Computed values

r2SCAN ΔSCF on r2SCAN+rVV10 geometries predicts that a C atom (bonded to H, 2 C and La; one of 12 alike) of intact adsorbed La(iPrCp)3 on α-cristobalite SiO2(101) with 4.9 single silanols per nm² (coverage 0.61 per nm²) (remark: not checked against measurements; less sure, as electrons probably drifted into a level that the hole pulls down) has a core-level C 1s binding-energy shift (relative to C bonded to H, 2 C and La in gaseous La(iPrCp)3, 1.41, 1.42 and 2.85 Å from its heavy neighbours) of -0.46 eV and a final-state (screening) part of the C 1s shift (relative to C bonded to H, 2 C and La in gaseous La(iPrCp)3, 1.41, 1.42 and 2.85 Å from its heavy neighbours) of -0.57 eV.